Simulation summary

Task: estimate the r2SCAN+U result for K5CrO4F2 (space group Amm2, orthorhombic).
Answer: c-axis electron effective mass 4.5 m₀, conduction-band effective mass along b 7.6 m₀ and electron effective mass along a 24 m₀

Q: What does r2SCAN+rVV10 give for Cs3Ca2InCl9 (space group P-3m1, trigonal)?
A: The Cs 5p orbital occupancy per atom is 6.0, the occupied Cs 5p band centre relative to the VBM is -8.92 eV, the In 5s orbital occupancy per atom is 1.3, the occupied In 5s band centre relative to the VBM is -4.23 eV, the In 5p orbital occupancy per atom is 1.2 and the Cl 3p orbital occupancy per atom is 5.7.

Task: estimate the r²SCAN result for Ta8Nb2Pd (space group C2/m, monoclinic).
Answer: C44 63.1 GPa, C55 58.0 GPa, C66 61.0 GPa, C15 -0.3 GPa, C25 3.0 GPa and C35 0.4 GPa

Task: estimate the r²SCAN result for Ti2CoRhAs2 (space group Pm, monoclinic).
Answer: incompressibility 172 GPa

Task: estimate the r2SCAN+U result for NaNiPdO4 (space group Imma, orthorhombic).
Answer: formation energy relative to the convex hull 42 meV/atom and ρ_calc 5.27 g/cm^3

Q: What does r2SCAN shifted to the HSE06 gap give for Li2HgGeO4 (space group I-42m, tetragonal)?
A: The no(589 nm) is 2.02 and the n (E ∥ c, λ = 589 nm) is 1.97.

Q: What does HSE06 give for Na3NpO4(OH)2·6H2O (space group C2/c, monoclinic)?
A: The calculated Eg (direct) is 3.69 eV, the calculated band-gap energy (incl. SOC) is 3.31 eV and the calculated Eg^dir (with SOC) is 3.31 eV.

Q: What does r2SCAN+SOC give for ScV2Ga4 (space group I4/mmm, tetragonal)?
A: The V orbital moment for magnetization along the c axis is -0.022 Bohr magnetons and the V orbital moment for magnetization along the a axis is -0.020 Bohr magnetons.

Task: estimate the r2SCAN+U+rVV10 shifted to the HSE06 gap result for Fr2WOCl5 (space group I4mm, tetragonal).
Answer: zero-frequency electronic refractive index 1.86, electronic dielectric constant 3.47, refractive index at a wavelength of 589 nm 1.92, long-wavelength refractive-index anisotropy 0.026, birefringence at a wavelength of 589 nm 0.027 and Abbe number 20

Task: estimate the r2SCAN+U+rVV10 shifted to the HSE06 gap result for cesium hexabromotungstate(V) (CsWBr6) (space group R3m, rhombohedral).
Answer: direct optical absorption coefficient α at λ = 589 nm 16 per μm and theoretical maximum power conversion efficiency of a 0.5 μm thick solar cell from direct absorption 23.6 %

Q: What does r²SCAN give for La2NiPt3Zn4 (space group P-4m2, tetragonal)?
A: The Pt 5d orbital occupancy per atom is 9.2, the occupied Pt 5d band center relative to the Fermi level is -3.44 eV, the Zn 3d orbital occupancy per atom is 10 and the occupied Zn 3d band center relative to the Fermi level is -7.39 eV.

Task: estimate the r2SCAN+rVV10 result for LaNiBi2 (space group P4/nmm).
Answer: EFG tensor eigenvalue Vzz for La -3.08 ×10²¹ V/m², asymmetry parameter of the electric field gradient at La 0.00, magnitude of CQ(La) 15.4 MHz, La NQR frequency ν_NQR (highest line) 3.29 MHz, EFG tensor eigenvalue Vzz for Ni 0.80 ×10²¹ V/m² and asymmetry parameter of the electric field gradient at Ni 0.00

Q: What does r²SCAN give for Mn2GaC (space group R3m, rhombohedral)?
A: The C 2p orbital occupancy per atom is 3.4 and the occupied C 2p band center relative to the Fermi level is -5.40 eV.

Task: estimate the r2SCAN+U result for NiP3O9 (space group P212121, orthorhombic).
Answer: nearest-neighbour P–O distance 1.47 Å and nearest-neighbour Ni–O distance 1.87 Å

Task: estimate the r2SCAN+rVV10 result for Rb2AuTaS4 (space group Fddd, orthorhombic).
Answer: formation energy relative to the convex hull 41 meV/atom, cohesive energy (E_coh) 4.40 eV per atom, ρ_calc 4.93 g/cm^3 and E_form (SOC) -1.134 eV per atom

Q: What does r²SCAN give for strontium tin oxide (SrSnO3) (space group P4/mbm, tetragonal)?
A: The modulus of rigidity is 94.3 GPa, the Young's modulus (Y) is 237 GPa, the Poisson's ratio is 0.26, the ρ_calc is 6.36 g/cm^3, the bulk modulus B is 162 GPa and the universal anisotropy index A^U is 0.04.
In the lab, SrSnO3 (orthorhombic, Pnma) shows a density of 6.56 g/cm³ (powder, X-ray density).